Simulation summary

Formula, Case, Theory, Remark, Result
one Br atom on free-standing graphene with a hole left by removing the six carbons of one ring, -, RPBE-D3(0) on r2SCAN+rVV10 geometries, barely checked against measurements; a lower site may be missing, energy released on binding the free atom at its most stable site 4.36 eV; E_ads(½ Br2) at the deepest site -3.25 eV; relative stability vs an adatom on the pristine sheet at the deepest site (negative = more stable) -3.56 eV
a bilayer of HfSSe (S-Hf-Se from the bottom) on SnS2 midway between AbC AcB and AbC BaC stacking, "sites lettered from the bottom, anions in capitals, strained to a common lattice", rev-vdW-DF2, not checked against measurements; sensitive to the choice of valence shells, ΔE vs. AbC AcB stacking 7.88 meV per unit cell; perpendicular distance between facing atomic planes of neighbouring layers 3.093 Å
a-SiO2 surface at a coverage of 4.1 OH/nm², "band of the rock of CH3 bonded to Si (the 2nd highest in wavenumber of 3 such; one mode per cell) at the reacting site after the step O-H* + SiMe3(NEt2) → O-SiMe2(NEt2)* + CH4, cell area 1.5 nm²", r2SCAN+rVV10, "not checked against measurements; one small patch, and a learned potential made the glass; the product may have lower forms", "integrated IR absorption intensity per cell, polarised along the surface normal 2.0 km/mol"
freestanding (101)-oriented tetragonal HfO2 (P42/nmc) thin film with a thickness of 8 cation layers, "4 oxygen per 45 Å² of each face exchanged for 2 fluorine apiece, indices for lattice parameters 3.6, 3.6 and 5.2 Å", one-shot HSE06 on r2SCAN+rVV10 orbitals and geometries, not checked against measurements; it may have no barrier to the lower form; only metastable, "specific surface energy (mean of both faces, relative to the crystal and free HF and H2O at 0 K) -1.00 J/m²; relative energy (references: monoclinic P21/c bulk, free HF and free H2O, 0 K) -19.5 meV per cation; ΔIP vs. bare film (bulk VBM reference, mean of both surfaces) 2.34 eV"